Simulation summary

MACE-MPA-0 (machine-learned potential) predicts that tetragonal ZrCoZn5 [P4/mmm] has a bulk modulus of 96 GPa. vdW-DF-cx gives trigonal MoTi2S4Se2 [P-3m1] a calculated band-gap energy of 0.00 eV. SevenNet-0 (machine-learned potential) gives orthorhombic Ni2AgSn [Amm2] (remark: doubtful: it relaxed to a cell whose proportions differ from the given one's by over 8%; without LO-TO splitting) a highest-frequency Γ mode without LO–TO splitting of 231 1/cm. HSE gives Y2Ni2O7 [Fd-3m] a calculated E_g (direct) of 1.876 eV, a G_Hill of 125.9 GPa, a VRH-averaged elastic modulus E of 315.8 GPa, an elastic modulus C11 of 362.7 GPa, an elastic modulus C12 of 139.4 GPa and an elastic modulus C44 of 136.5 GPa. HSE gives Mg2Sc2O5 [P63/mmc] (-4.5% uniaxial strain along [1-100]) a mean atomic volume of 12.1 Å^3/atom. PET-OMat-S (machine-learned potential) predicts that KVS2O8 [C2/m] has a lowest zone-center optical phonon frequency (negative if imaginary) of 59.51 1/cm. r²SCAN gives monoclinic Na2ScMnO4 [P2/m] a ⟨d_NN⟩ (Mn site, 6-fold coordination) of 2.073 Å. r²SCAN gives UIr2Ge2 [I4/mmm] (remark: not the ground state) a mean atomic volume of 17.8 Å^3/atom. HSE gives tetragonal InGa2 [I4/mmm] a formation energy per atom of 0.06 eV atom⁻¹. HSE predicts that Hf2Mg2C [R-3m] has an electronic density of states near the Fermi level (within about 0.2 eV) of 0.310 states/eV per atom. DFT-LDA gives monoclinic Ru6Al4SiGe [C2/m] a calculated band-gap energy of 0.00 eV. TPSS gives tetragonal HgCoC4N4Se4 [I-4] (under biaxial strain of +1.6% in the (001) plane) a net spin moment of 0.21 μB per atom. r2SCAN+rVV10 gives monoclinic HfSnPt2S8 [P2/m] a formation energy per atom of -0.83 eV atom⁻¹. SCAN+rVV10 predicts that rhombohedral Hg2Mg3S4Se [R3m] (sheared by +1.5% between the [11-20] and [0001] axes) has a calculated E_g (direct) of 0.774 eV. GGA-PBEsol predicts that monoclinic ScB2 [C2/m] (with the lattice vectors of ScC2) has a ⟨d_NN⟩ of 1.824 Å and an average first-shell bond length around the B site of 1.560 Å. GGA-PBEsol gives orthorhombic Co3NP [Cmcm] an electronic density of states near the Fermi level (within about 0.2 eV) of 0.307 states/eV per atom, a G_Hill of 106.0 GPa, a VRH-averaged elastic modulus E of 282.3 GPa, a Poisson's ratio (Voigt–Reuss–Hill average) of 0.332, a v_L (polycrystal) of 7.300 km s⁻¹ and a polycrystalline shear wave velocity of 3.664 km s⁻¹. PET-OMat-S+D3(BJ) (machine-learned potential) predicts that trigonal Zr3Pt2NiGe3 [P3m1] has a lowest zone-center optical phonon frequency (negative if imaginary) of 67.22 1/cm. HSE06+D3 predicts that C10H4Cl2N2S [P-1] (at 1.5 GPa) (remark: doubtful) has a harmonic average of the effective mass of holes over crystal directions of 1.419 m0. GGA-PBEsol predicts that hexagonal Y3O [P6322] has a bulk modulus of 70 GPa. r²SCAN predicts that triclinic MgIn2SnAs4 [P1] has a formation energy per atom of -0.40 eV atom⁻¹. DFT-LDA predicts that tetragonal Co2Pt2PdNi [P4mm] has a calculated band-gap energy of 0.00 eV. DFT-LDA gives TiW3CN3 [P3m1] (remark: doubtful: it includes the strain energy of another functional's geometry) a formation energy per atom of -0.68 eV atom⁻¹. vdW-DF2 gives monoclinic TiWCoAl6 [P2] (remark: doubtful: it includes the strain energy of another functional's geometry) a formation energy per atom of -0.18 eV atom⁻¹. PET-OMat-S (machine-learned potential) predicts that CoAl2SO8 [Cmmm] (-0.8% biaxial strain in the (001) plane) has a strain energy of 1.391 meV atom⁻¹ and an average in-plane stress (tensile positive) of -3.187 GPa. GGA-PBEsol predicts that monoclinic CoPS [P21/c] has a mean atomic volume of 13.0 Å^3/atom. evGW@r2SCAN predicts that trigonal Pb4Sn2S3Te3 [P3m1] has a calculated E_g (direct) of 0.541 eV. TM gives triclinic YGaI2Cl2 [P-1] (under biaxial strain of -2% in the (001) plane) a calculated E_g (direct) of 1.673 eV. TASK gives trigonal CrMo2O8 [P-3m1] an electronic density of states near the Fermi level (within about 0.4 eV) of 0.306 states/eV per atom, a spin polarization P close to the Fermi level of 99.96 % and a largest local spin magnetic moment μ_spin of 2.232 μ_B. HSE gives Ti3InN [Pm-3m] (+2.4% biaxial strain in the (111) plane) a calculated band-gap energy of 0.00 eV. r²SCAN predicts that monoclinic La2FeRu2Ni [C2/m] has an electronic density of states near the Fermi level (within about 0.2 eV) of 0.717 states/eV per atom, a spin polarization P close to the Fermi level of -25.81 % and a largest local spin magnetic moment μ_spin of 2.942 μ_B. HISS predicts that tetragonal HfAgSi2 [P4/nmm] (with the lattice vectors of HfCuSi2) has a G_Hill of 108.0 GPa, a VRH-averaged elastic modulus E of 274.3 GPa, an elastic modulus C11 of 325.8 GPa, an elastic modulus C12 of 192.4 GPa, an elastic modulus C13 of 126.9 GPa and an elastic modulus C33 of 268.6 GPa. PET-OMAD-S (machine-learned potential) gives trigonal Nb3TiGe2Sn2 [P3m1] a lowest zone-center optical phonon frequency (negative if imaginary) of 92.82 1/cm.